DFT results

- Cl on Co sites at the coincidence-matched Ru(0001)/B20 CoSi(001) interface, one impurity atom per 0.96 nm², near-coincidence match of 5:15 surface cells, in-plane rotation 11.6°, misfit accommodated by straining the ruthenium 2.5% and -1.4%: PBEsol (remark: not checked against measurements; an idealized interface, with no sites tried inside the Ru; the interface was relaxed in a higher electronic state) minimum segregation energy over all sites, relative to a substitutional site in bulk CoSi (negative if bound) -2.74 eV